Simulation summary

Task: estimate the r²SCAN+rVV10 result for the band of the umbrella of CH3 bonded to Pt (the higher in wavenumber of 2 such; one mode per cell) at the reacting site after the step Pt(MeCp)Me3 → C9H15Pt* + H* (Pt(MeCp)Me3 dissociates at a C-H bond of the ring's methyl) on Ru(0001), with a quarter layer of O in hcp hollows (2×2) (lateral cell size 1.0 nm²) (remark: not checked against measurements; the product may have lower forms).
Answer: infrared intensity (per cell, field normal to the surface) 31 km/mol

Task: estimate the rev-vdW-DF2 result for the band of the Si-O stretch of OH bonded to Si (mixed with the motion of the slab's own bonds; the higher in wavenumber of 2 such; 2 modes per cell) at the reacting site before the step O-HfCl3* + HCOOH → O-HfCl2(O2CH)* + HCl (earlier: HfCl4 binds at O-H and loses Cl as HCl) on α-cristobalite SiO2(101) slab bearing 4.9 single silanols (≡Si-OH) per square nanometer of surface (lateral cell size 1.6 nm²) (remark: not checked against measurements).
Answer: infrared intensity (per cell, field normal to the surface) 2.8 km/mol

Task: estimate the r²SCAN+rVV10 result for the band of the Ge-H stretch of GeH bonded to three Ge (9 modes per cell) on Ge(111), with one H on each top Ge atom (1.2 nm² cell) (remark: not checked against measurements).
Answer: infrared intensity (per cell, field normal to the surface) 240 km/mol

Task: estimate the rev-vdW-DF2 result for the band of the Si-Cl stretch of Cl bonded to Si (one mode per cell) at the reacting site before the step Cl* + H* → HCl(g) (at two bonded surface atoms (Si-Cl and Ge-H)) on H/Si(110) (H-capped everywhere but the reacting site) (lateral cell size 1.3 nm²) (remark: not checked against measurements).
Answer: infrared intensity (per cell, field normal to the surface) 14 km/mol

Q: What does GGA-PBEsol give for the band of the rock of NH2 bonded to Hf (2 modes per cell) at the reacting site after the step N-H* + N-Hf(NH2)3* → (N)2Hf(NH2)2* + NH3 (earlier: HfCl4 binds at N-H and loses Cl as HCl, then NH3 replaces the grafted group's Cl with NH2, releasing HCl (three times)) on AlN(10-10) passivated with one NH2 group on every outermost Al and one H atom on every outermost N (lateral cell size 0.9 nm²) (remark: not checked against measurements; the product may have lower forms; less sure, as it couples to atoms that were held)?
A: The infrared intensity (per cell, field normal to the surface) is 0.7 km/mol.

Q: What does GGA-PBEsol give for the band of the C-C stretch of CH3 bonded to C (mixed with the rock of CH3 bonded to C; the lower in wavenumber of 2 such; 2 modes per cell) at the reacting site after the step O-H* + Si(OEt)4 → O-Si(OEt)3* + EtOH on amorphous InGaZnO4 with 6.9 OH per nm² (1.2 nm² cell) (remark: not checked against measurements; one small patch, and a learned potential made the glass; the product may have lower forms)?
A: The infrared intensity (per cell, field normal to the surface) is 0.1 km/mol.

Task: estimate the rev-vdW-DF2 result for the band of the antisymmetric deformation of CH3 bonded to Ir (2 modes per cell) at the reacting site before the step Me* → CH2* + H* (earlier: Me is adsorbed alone) on bare Ir(111) surface (lateral cell size 1.0 nm²) (remark: not checked against measurements).
Answer: infrared intensity (per cell, field normal to the surface) 0.0 km/mol

Task: estimate the GGA-PBEsol result for the band of the N-H stretch of hydrogen-bonded NH bonded to two Si (one mode per cell) at the reacting site after the step Ru(chd)(CO)3 → Ru(chd)(CO)2* + CO (chd = 1,3-cyclohexadiene) on (0001) face of beta-Si3N4 carrying 6.0 NH2 sites and 6.0 NH sites per nm² (lateral cell size 1.5 nm²) (remark: not checked against measurements; the product may have lower forms).
Answer: infrared intensity (per cell, field normal to the surface) 19 km/mol

Task: estimate the rev-vdW-DF2 result for the band of the O-H stretch of OH bonded to Si (3 modes per cell) at the reacting site before the step O-H* + SiMe3(NMe2) → O-SiMe3* + HNMe2 on Si0.5Ge0.5(100) decorated with OH on each dimer's Si atom and H on its Ge atom, zigzag along the row (lateral cell size 1.2 nm²) (remark: not checked against measurements; one random arrangement of the alloy).
Answer: infrared intensity (per cell, field normal to the surface) 38 km/mol

Task: estimate the GGA-PBEsol result for the band of the antisymmetric Hf-O stretch of OH bonded to two Hf (4 modes per cell) on monoclinic HfO2(001) after amination, bearing bridging NH2 at 3.8 nm⁻² and bridging OH at 3.8 nm⁻² (lateral cell size 1.1 nm²) (remark: not checked against measurements; less sure, as it couples to atoms that were held; rough, from few k-points).
Answer: infrared intensity (per cell, summed over both in-plane directions) 1600 km/mol

Q: What does GGA-PBEsol give for the band of the bend of CH bonded to two C and two Mo (mixed with the C-C stretch of CH bonded to two C and two Mo; C-C stretch of CH bonded to two C and Mo; the 2nd highest in wavenumber of 7 such; one mode per cell) at the reacting site before the step C5H5* → C5H4* + H* (earlier: Cp is adsorbed alone) on bare Mo(110) (1.1 nm² cell) (remark: not checked against measurements)?
A: The infrared intensity (per cell, field normal to the surface) is 0.0 km/mol.

Task: estimate the rev-vdW-DF2 result for the band of the bend of OH bonded to two Al (mixed with the bend of OH bonded to two Al and Hf; the 3rd highest in wavenumber of 3 such; one mode per cell) at the reacting site before the step O-H* + (O)2HfCl2* → (O)3HfCl* + HCl (earlier: HfCl4 binds at O-H and loses Cl as HCl, then the grafted group loses Cl as HCl to another O-H) on hydroxylated α-Al2O3(0001), with 15.3 bridging OH per nm² (1.4 nm² cell) (remark: not checked against measurements).
Answer: infrared intensity (per cell, field normal to the surface) 2.2 km/mol

Task: estimate the rev-vdW-DF2 result for the band of the Hf-O stretch of O bonded to Hf and two La (one mode per cell) at the reacting site after the step HfCl4 → HfCl3* + Cl* on bare La2O3(0001) in its hexagonal phase (lateral cell size 1.2 nm²) (remark: not checked against measurements; other bonds also changed, which the equation doesn't show; the product may have lower forms).
Answer: infrared intensity (per cell, field normal to the surface) 99 km/mol

Q: What does GGA-PBEsol give for the band of the wag of SH2 bonded to Zn (mixed with the rock of SH2 bonded to Zn; the higher in wavenumber of 2 such; one mode per cell) at the reacting site after the step S-H* + SiMe3(NMe2) → S-SiMe3* + HNMe2 on sphalerite-type ZnS(110) with a 2:1 mix of molecular and dissociated (SH + H) H2S, totaling one molecule per surface Zn (lateral cell size 1.2 nm²) (remark: not checked against measurements; the product may have lower forms; rough, from few k-points)?
A: The infrared intensity (per cell, summed over both in-plane directions) is 13 km/mol.